Computed values

r2SCAN with HSE06 band edges predicts that the Si_Ga defect in triclinic Ga3N3OZn (P1) (Wyckoff position 1a at (0.16, 0.83, 0.75), chemical potentials set by the host's decomposition phases) (remark: further charges may be stable) has an E_form (EF at midgap) of -0.12 eV. r2SCAN with HSE06 band edges gives the Si_B defect in orthorhombic B5O12Tm3 (Pmna) (Wyckoff site 4h, x = 0, y = 0.46, z = 0.85, growth conditions giving the lowest defect formation energy) an E_form (EF at midgap) of 0.13 eV. r2SCAN with HSE06 band edges gives the Ac_i defect in tetragonal AcFS (P4/nmm) (in the growth regime where the defect forms most readily) (remark: further charges may be stable) an E_form (EF at midgap) of 2.64 eV. r2SCAN with HSE06 band edges predicts that the Mg_Cu defect in orthorhombic Cu2GeS2Se2Zn (Pmn2_1) (in the growth regime where the defect forms most readily) (remark: further charges may be stable) has an E_form (EF at midgap) of 0.79 eV. r2SCAN with HSE06 band edges gives the F_O defect in rhombohedral O16Sr2Zr7 (R-3) (18f site at (0.01, 0.28, 0.96), most favorable growth conditions for the defect) (remark: further charges may be stable) an E_form (EF at midgap) of -1.04 eV. r2SCAN with HSE06 band edges gives the Sb_Se defect in orthorhombic PtSeSn (Pca2_1) (in the growth regime where the defect forms most readily) an E_form (EF at midgap) of 0.79 eV. r2SCAN with HSE06 band edges gives Cr on Sc's site in ScAl7N8 (Cm) (in the growth that favours it most) an E_form (EF at midgap) of -0.07 eV. r2SCAN with HSE06 band edges predicts that the H_i defect in marcasite-type FeP2 (in the growth regime where the defect forms most readily) (remark: further charges may be stable) has an E_form (EF at midgap) of 1.44 eV. r2SCAN+rVV10 with HSE06 band edges gives the Ni_Bi defect in monoclinic Bi2O4Sr (C2/m) (Wyckoff 4i, x = 0.42, y = 0, z = 0.73, growth conditions giving the defect its lowest formation energy) (remark: further charges may be stable) an E_form (EF at midgap) of 1.22 eV. r2SCAN with HSE06 band edges predicts that the F_O defect in monoclinic AlO4Ta (C2/m) (Wyckoff 4i, x = 0.14, y = 0, z = 0.03, growth conditions giving the defect its lowest formation energy) has an E_form (EF at midgap) of -0.73 eV. r2SCAN+rVV10 with HSE06 band edges predicts that the V_O defect in monoclinic C8H7KO2S (P2_1/c) (Wyckoff 4e, x = 0.1, y = 0.06, z = 0.66, equilibrated with the competing phases the compound would decompose into) has an E_form (EF at midgap) of 2.26 eV. r2SCAN+rVV10 with HSE06 band edges gives the As_Te defect in alpha-GaGeTe (in the growth regime where the defect forms most readily) an E_form (EF at midgap) of 0.21 eV.